Calculated properties

Q: What does TASK give for C replacing O near the interface of an amorphous Al2O3 layer on amorphous InGa3Zn2O8 (at a depth of 1.0 Å in amorphous InGa3Zn2O8 from interface 1) (remark: one site in one model; a metastable level in HSE06; the glass itself may hold the carrier; includes a wider rearrangement of the stack; the same calculation in HSE06 missed its lab check)?
A: The transition level above valence band of amorphous InGa3Zn2O8 (+3/+2) is 1.95 eV, the transition level above valence band of amorphous InGa3Zn2O8 (+2/+1) is 1.79 eV, the transition level above valence band of amorphous InGa3Zn2O8 (+1/0) is 2.09 eV and the transition level above valence band of amorphous InGa3Zn2O8 (0/-1) is 2.33 eV.

Q: What does HSE06 give for W replacing Ga near the interface of an amorphous HfO2 layer on amorphous InGa3Zn2O8 (distance to interface 2 = 0.9 Å, in a-InGa3Zn2O8, O coordination number 4) (remark: one site in one model; the glass itself may hold the carrier; includes a wider rearrangement of the stack; not converged with the cell's size)?
A: The transition level above valence band of amorphous InGa3Zn2O8 (+3/+2) is 2.80 eV, the transition level below conduction band of amorphous InGa3Zn2O8 (+3/+2) is 0.06 eV, the transition level above valence band of amorphous HfO2 (+3/+2) is 2.71 eV and the transition level below conduction band of amorphous HfO2 (+3/+2) is 2.84 eV.